First-principles data

With MACE-MPA-0 (machine-learned potential), we obtain for a neutral Al vacancy (site 1 of 6) in PtNi2Cu3Al6 (space group P4mm) (48-atom cell, from the pure elements) a formation energy of 1.46 eV. With r2SCAN+D3(BJ), we obtain for the S_{Cl} defect (3-fold site) in triclinic sodium silver chloride NaAgCl6 (space group P-1, No. 2) (1/24 substitution) a net spin moment of the cell of 1 μB and a largest spin moment on one atom of 0.629 μB.